Calculations on Ca<sub>4</sub>YScSe<sub>6</sub> (space group C2/m, monoclinic) with DFT-PBEsol yield a volume of 23.6 A^3/atom.